First-principles data

We ran WC on La6AgAuO12 (C2/m) (remark: doubtful: it includes the strain energy of another functional's geometry) and found that its energy of mixing from La3AgO6 and La3AuO6 in the P2/m structure is -0.046 meV/atom.